Formula & Case & Method & Remark & Core-level C 1s binding-energy shift (relative to C bonded to 3 H and N in gaseous Hf(NEtMe)4) [eV] & Initial-state part of the C 1s shift (relative to C bonded to 3 H and N in gaseous Hf(NEtMe)4) [eV] & Final-state (screening) part of the C 1s shift (relative to C bonded to 3 H and N in gaseous Hf(NEtMe)4) [eV] \\
\hline
α-cristobalite SiO2(101) with 4.9 single silanols per nm² & C atom (in C6H15HfN2; bonded to 3 H and N; one of 2 alike) of the adsorbed product of the step O-Hf(NEtMe)3* → O-Hf(NEtMe)(NMeCHMe)* + HNEtMe (earlier: Hf(NEtMe)4 binds at O-H and loses NEtMe as HNEtMe), coverage 0.61 per nm² & r2SCAN ΔSCF on r2SCAN+rVV10 geometries & not checked against measurements; the product may have lower forms & -0.23 & 0.12 & -0.35 \\